Computed values

formula & case & theory & remark & result \\
\hline
hydroxylated (101) surface of α-cristobalite SiO2, 4.9 OH nm⁻², all single silanols & reaction Sn-O-H* + Hf(NMe2)4 → Sn-O-Hf(NMe2)3* + HNMe2 (next cycle's ligand exchange; following O-H* + SnCl4 → O-SnCl3* + HCl and then O-SnCl3* + H2O → O-SnCl2(OH)* + HCl and then O-SnCl2(OH)* + H2O → O-SnCl(OH)2* + HCl and then O-SnCl(OH)2* + H2O → O-Sn(OH)3* + HCl; the grafted Sn is bonded to one O and one OH of the surface), 1.63 nm² supercell & transition-state theory on ωB97M-V//r2SCAN+rVV10 & r2SCAN+rVV10 missed its lab check on barriers; a lower path may exist; other bonds change too; the products lie above the transition state & base-10 logarithm of the rate constant (s⁻¹) at 100 °C, with the adsorbed state as the initial state 8.3; base-10 logarithm of the rate constant (s⁻¹) at 200 °C, with the adsorbed state as the initial state 9.3; base-10 logarithm of the rate constant (s⁻¹) at 300 °C, with the adsorbed state as the initial state 9.9; base-10 logarithm of the rate constant (s⁻¹) at 400 °C, with the adsorbed state as the initial state 10.3 \\
otherwise H-covered Si(110) & reaction SiH3* + H* → SiH2* + H2(g) (elimination from an adsorbed fragment; the group's H leaves with the other site's H) at two bonded surface atoms (Si-SiH3 and Si-H), 1.25 nm² cell & transition-state theory on RPBE//r2SCAN+rVV10 & not checked against measurements & decadic logarithm of the kinetic constant for passing over the barrier, k in s⁻¹, at 400 °C -5.4; decadic logarithm of the kinetic constant for passing over the barrier, k in s⁻¹, at 600 °C -1.2; decadic logarithm of the kinetic constant for passing over the barrier, k in s⁻¹, at 800 °C 1.5; decadic logarithm of the kinetic constant for passing over the barrier, k in s⁻¹, at 1000 °C 3.3 \\
Si(001)-2×1 surface with a single subsurface Ge atom beneath the reactive site, otherwise clean & reaction SiH3* → SiH2* + H* (decomposition of an adsorbed fragment; the group's H moves to a surface Si atom that is three or more bonds from its site, and its Si atom bonds to a surface Si atom that is bonded to its site) at the two atoms of one dimer (Si-SiH3 and Si-H), 2.36 nm² supercell & transition-state theory on RPBE//r2SCAN+rVV10 & r2SCAN+rVV10 missed its lab check on barriers; a bare dimer is flat rather than buckled in some state; a spin crossing wasn't calculated; a structure isn't fully relaxed & decadic logarithm of the kinetic constant for passing over the barrier, k in s⁻¹, at 400 °C 4.2; decadic logarithm of the kinetic constant for passing over the barrier, k in s⁻¹, at 600 °C 6.1; decadic logarithm of the kinetic constant for passing over the barrier, k in s⁻¹, at 800 °C 7.3; decadic logarithm of the kinetic constant for passing over the barrier, k in s⁻¹, at 1000 °C 8.1 \\